{"compound": "low-cristobalite SiO2(101) with 4.9 single silanol groups per square nanometre", "system": "reaction O-AlMe2* + N2O → O-AlMe(OMe)* + N2 (oxidant's insertion; following O-H* + AlMe3 → O-AlMe2* + CH4; the grafted Al is bonded to one O and one OH of the surface), 1.63 nm² cell", "method": "transition-state theory on HSE06-D3(BJ)//r2SCAN+rVV10", "remark": "not checked against measurements", "log k (base 10, s⁻¹) referenced to the adsorbed state, T = 300 °C": -4.0, "log k (base 10, s⁻¹) referenced to the adsorbed state, T = 400 °C": -1.4}
{"compound": "OH/H-terminated Si(100)-(2×1), one of each per dimer, with all OH groups on the same side of the dimer row", "system": "reaction O-H* + HfCl4 → O-HfCl3* + HCl (first ligand exchange), 1.18 nm² cell", "method": "transition-state theory on r2SCAN+rVV10", "remark": "this method missed its lab check on barriers", "log k (base 10, s⁻¹) referenced to the adsorbed state, T = 100 °C": 4.8, "log k (base 10, s⁻¹) referenced to the adsorbed state, T = 200 °C": 6.5, "log k (base 10, s⁻¹) referenced to the adsorbed state, T = 300 °C": 7.6, "log k (base 10, s⁻¹) referenced to the adsorbed state, T = 400 °C": 8.4}
{"compound": "H-passivated Si0.5Ge0.5(001)-(2×1) strained to the Si lattice constant (−2.0%)", "system": "reaction H* + H* → H2(g) (recombinative desorption) at the two atoms of one dimer (Si-H and Si-H), 2.36 nm² cell", "method": "transition-state theory on ωB97M-V//r2SCAN+rVV10 with a CCSD(T) cluster correction", "remark": "r2SCAN+rVV10 missed its lab check on barriers; one random arrangement of the alloy", "log10 k (k in s⁻¹) at 400 °C": -8.0, "log10 k (k in s⁻¹) at 600 °C": -3.0, "log10 k (k in s⁻¹) at 800 °C": 0.1, "log10 k (k in s⁻¹) at 1000 °C": 2.2}